Calculated properties

- Si dangling bond with two Si and one O back bonds near the Si(001)/SiO2 interface, 1.2 Å into the Si from interface 1, total charge 0, reaction: Si-H → bare Si + H in a nearby bond: r²SCAN + harmonic transition-state theory (remark: one path at one site in one model; only H's modes are counted; no tunnelling; the same calculation in HSE06 missed its lab check) forward H/D kinetic isotope effect at 125 °C 1.9, forward H/D kinetic isotope effect at 400 °C 1.6, kH/kD for the reverse reaction at 125 °C 1.7, kH/kD for the reverse reaction at 400 °C 1.5
- a regular Zn-O bond near the interface of amorphous SiO2 on amorphous InGaZnO4, 0.6 Å into the amorphous SiO2 from interface 1, total charge 0, reaction: Zn-O + H2O → Zn-OH + H-O: r²SCAN + harmonic transition-state theory (remark: one path at one site in one model; the bonds that change differ from those named; only H's modes are counted, with one too many at the saddle; no tunnelling; not checked against measurements) forward H/D kinetic isotope effect at 125 °C 1.9, forward H/D kinetic isotope effect at 400 °C 1.5, kH/kD for the reverse reaction at 125 °C 1.8, kH/kD for the reverse reaction at 400 °C 1.4
- regular O site near the interface between amorphous In2O3 and amorphous HfO2 on top of it, 4.2 Å into the amorphous In2O3 from interface 2, total charge +1, reaction: O-H → H on another O, sought towards the channel's middle: r²SCAN + harmonic transition-state theory (remark: one path at one site in one model; an end point may not be fully relaxed; may include a change elsewhere in the stack; the reactants have a lower arrangement; only H's modes are counted; no tunnelling; not checked against measurements) forward H/D kinetic isotope effect at 125 °C 3.5, forward H/D kinetic isotope effect at 400 °C 2.3
- an O vacancy near the interface of SiO2 on Si0.75Ge0.25(001) strained to Si, 0.1 Å into the amorphous SiO2 from interface 1, total charge 0, reaction: Si-Si + H2 → Si-H + H-Si: r²SCAN + harmonic transition-state theory (remark: one path at one site in one model; only H's modes are counted; no tunnelling; not checked against measurements) forward H/D kinetic isotope effect at 125 °C 2.2, forward H/D kinetic isotope effect at 400 °C 2.1, kH/kD for the reverse reaction at 125 °C 2.5, kH/kD for the reverse reaction at 400 °C 1.9
- threefold-coordinated Si atom bonded to two Ge and one Si close to the interface between a HfO2/SiO2 bilayer and Si0.75Ge0.25(001) epitaxially strained to Si, 0.6 Å into the Si0.75Ge0.25 from interface 4, the lower (001) face of Si0.75Ge0.25 against SiO2, total charge 0, reaction: Si-H → H in one of that atom's back bonds: r²SCAN + harmonic transition-state theory (remark: one path at one site in one model; only H's modes are counted; no tunnelling; the same calculation in HSE06 missed its lab check) forward H/D kinetic isotope effect at 125 °C 1.8, forward H/D kinetic isotope effect at 400 °C 1.6, kH/kD for the reverse reaction at 125 °C 1.4, kH/kD for the reverse reaction at 400 °C 1.4
- N3≡Si• dangling bond near the Si3N4/GaN polar-face interfaces, 1.0 Å into the amorphous Si3N4 from interface 2, the N face, (000-1), of GaN against Si3N4, total charge +1, reaction: Si-H + H on an anion → bare Si + H2: r²SCAN + harmonic transition-state theory (remark: one path at one site in one model; the bonds that change differ from those named; only H's modes are counted, with one too many at the saddle; no tunnelling; not checked against measurements) forward H/D kinetic isotope effect at 125 °C 2.3, forward H/D kinetic isotope effect at 400 °C 1.4, kH/kD for the reverse reaction at 125 °C 1.0, kH/kD for the reverse reaction at 400 °C 1.1
- trivalent carbon defect bonded to three silicon atoms near the interface of SiO2 on the polar faces of 4H-SiC, 0.8 Å into the 4H-SiC from interface 2, the C face, (000-1), of 4H-SiC against SiO2, total charge 0, reaction: C-H + H2O → C-OH + H2: r²SCAN + harmonic transition-state theory (remark: one path at one site in one model; only H's modes are counted, with one too many at the saddle; no tunnelling; not checked against measurements) forward H/D kinetic isotope effect at 125 °C 2.0, forward H/D kinetic isotope effect at 400 °C 1.4, kH/kD for the reverse reaction at 125 °C 0.8, kH/kD for the reverse reaction at 400 °C 1.0
- Si dangling bond (two Si and one O back bonds) near the interface of HfO2 on Si(001) with a SiO2 interlayer, 0.6 Å into the Si from interface 1, the upper (001) face of Si against SiO2, total charge +1, reaction: Si-H + H in a bond of the channel → bare Si + H2: r²SCAN + harmonic transition-state theory (remark: one path at one site in one model; the reactants have a lower arrangement; only H's modes are counted; no tunnelling; the same calculation in HSE06 missed its lab check) forward H/D kinetic isotope effect at 125 °C 2.5, forward H/D kinetic isotope effect at 400 °C 1.8